Simulation summary

1. CdMgSe$_{3}$Zn (P3m1), neutral Zn vacancy, 54-atom host supercell, chemical potentials taken from the elemental phases: DFT (r2SCAN) formation energy 3.8 eV
2. PdSSn (Pca2$_{1}$), neutral Sn antisite on the Pd site, 24-atom host supercell, chemical potentials taken from the elemental phases: MS0 (remark: doubtful: it includes the strain energy of another functional's geometry) formation energy 2.0 eV
3. B$_{2}$Pt$_{6}$Y (P6/mmm), neutral Y vacancy, 54-atom host supercell, chemical potentials taken from the elemental phases: hybrid DFT (HSE06) (remark: doubtful: it includes the strain energy of another functional's geometry) formation energy 5.7 eV
4. Sc$_{4}$Y (I4/mmm), neutral Y antisite on the Sc site (next to 12 Sc), supercell size: 25 atoms, chemical potential limit: Y-rich: DFT (r2SCAN) formation energy 0.2 eV
5. RbLaMo2O8 (P4/nnc), neutral Mo vacancy, 24-atom cell, from the pure elements: DFT (r2SCAN) formation energy 12.1 eV
6. ordered InP$_{0.5}$As$_{0.5}$ (Cc), neutral In vacancy (site 2 of 4), 32-atom host supercell, chemical potentials taken from the elemental phases: optB86b-vdW (remark: doubtful: it includes the strain energy of another functional's geometry) formation energy 3.7 eV
7. Nb5Ge3 (P63/mcm), neutral Nb vacancy (8-fold site), 32-atom cell, Ge-rich: DFT (PBEsol) formation energy 0.8 eV
8. CaRhGe2 (C2/m), neutral Rh vacancy, 32-atom cell, from the pure elements: DFT (r2SCAN) formation energy 2.0 eV
9. ordered In$_{0.25}$Al$_{0.75}$As$_{0.75}$Sb$_{0.25}$ (C2), neutral As antisite on the Al site (next to 2 As and 2 Sb), 48-atom host supercell, chemical potentials taken from the elemental phases: DFT (r2SCAN) formation energy 2.2 eV
10. RhPt2B (Pmmn), neutral Pt vacancy, 32-atom cell, from the pure elements: DFT (r2SCAN) formation energy 1.3 eV
11. Ge$_{4}$Si$_{3}$Sn$_{5}$ (Cm), neutral Si vacancy (next to 3 Ge and 1 Si), 36-atom host supercell, chemical potentials taken from the elemental phases: DFT (PBEsol) formation energy -0.1 eV
12. CCs (P31m), neutral Cs vacancy (site 2 of 2), supercell size: 36 atoms, chemical potential limit: C-rich: DFT-LDA formation energy 3.4 eV
13. TaNb2Si2 (P4/mbm), neutral Nb vacancy, 30-atom cell, from the pure elements: DFT (r2SCAN) formation energy 2.6 eV
14. FeNi5B6 (Amm2), neutral B vacancy (site 2 of 4), 36-atom cell, from the pure elements: SevenNet-l3i5 (machine-learned potential) formation energy 0.5 eV
15. NbCoGe (F-43m), neutral Ge vacancy, 48-atom cell, from the pure elements: PET-OMat-S (machine-learned potential) formation energy 4.5 eV
16. α-Cl$_{3}$Gd$_{2}$N, neutral N vacancy, 24-atom host supercell, chemical potentials taken from the elemental phases: DFT (r2SCAN) (remark: doubtful: it includes the strain energy of another functional's geometry) formation energy 5.1 eV
17. As$_{2}$GaIn$_{5}$Sb$_{4}$ (P1), neutral As antisite on the Sb site (site 4 of 4), 36-atom host supercell, chemical potentials taken from the elemental phases: DFT (PBEsol) formation energy -0.2 eV
18. CrN$_{4}$V$_{2}$W (P$\bar{6}$m2), neutral W antisite on the Cr site, 32-atom host supercell, chemical potentials taken from the elemental phases: DFT (r2SCAN) formation energy 0.1 eV
19. AuRh$_{2}$Sc$_{5}$ (Fmmm), neutral Sc vacancy (9-fold site), 32-atom host supercell, chemical potentials taken from the elemental phases: hybrid DFT (HSE06) (remark: doubtful: it includes the strain energy of another functional's geometry) formation energy 2.1 eV
20. Ag$_{9}$GaIn$_{2}$ (P4/mmm), neutral In vacancy, 24-atom host supercell, chemical potentials taken from the elemental phases: DFT-LDA (remark: doubtful: it includes the strain energy of another functional's geometry) formation energy 1.7 eV
21. ordered TiVGe$_{0.5}$Si$_{0.5}$ (P4mm), neutral Ge vacancy, 24-atom host supercell, chemical potentials taken from the elemental phases: optB88-vdW (remark: doubtful: it includes the strain energy of another functional's geometry) formation energy 3.7 eV
22. Ag$_{2}$SnTe$_{3}$ (Cc), neutral Sn vacancy, 36-atom host supercell, chemical potentials taken from the elemental phases: hybrid DFT (HSE06) (remark: doubtful: it includes the strain energy of another functional's geometry) formation energy 2.7 eV
23. Sr2LaMn2O7 (I4/mmm), neutral O vacancy (site 2 of 3), 48-atom cell, from the pure elements: r²SCAN+rVV10 (remark: doubtful) formation energy 5.0 eV
24. Mg7ZnO8 (Cm), neutral Mg vacancy (site 6 of 7), 32-atom cell, from the pure elements: DFT-LDA (remark: doubtful: it includes the strain energy of another functional's geometry) formation energy 8.9 eV
25. As$_{2}$K$_{2}$Si (Ibam), neutral Ne in an interstitial position, 30-atom host supercell, chemical potentials taken from the elemental phases: r²SCAN+D3(BJ) (remark: doubtful: it includes the strain energy of another functional's geometry) formation energy 0.4 eV
26. Ba2GaNbO6 (P4/mmm), neutral Nb-on-Ga antisite, 40-atom cell, from the pure elements: hybrid DFT (HSE06) (remark: doubtful: it includes the strain energy of another functional's geometry) formation energy -2.2 eV
27. ZrNbGe2Sb2 (P4mm), neutral Zr-on-Ge antisite, 24-atom cell, from the pure elements: DFT (PBEsol) formation energy 2.0 eV
28. Ni$_{9}$Sb$_{2}$Ti (P4/mmm), neutral Ti vacancy, 48-atom host supercell, chemical potentials taken from the elemental phases: DFT (PBEsol) formation energy 3.5 eV
29. Cd2HgZnS4 (P1), neutral F interstitial, 32-atom cell, from the pure elements: AM05 (remark: doubtful: it includes the strain energy of another functional's geometry) formation energy -1.4 eV
30. Mg3La3AuIn2 (P31m), neutral In vacancy, 27-atom cell, from the pure elements: DFT (PBEsol) formation energy 1.9 eV
31. Si$_{4}$Ta$_{3}$Ti$_{3}$ (C2), neutral Ti vacancy (site 2 of 2), 30-atom host supercell, chemical potentials taken from the elemental phases: hybrid DFT (HSE06) (remark: doubtful: it includes the strain energy of another functional's geometry) formation energy 4.2 eV
32. r-boron nitride (R3m), neutral He in an interstitial position, supercell size: 50 atoms, chemical potential limit: B-rich: r²SCAN+rVV10 formation energy 1.1 eV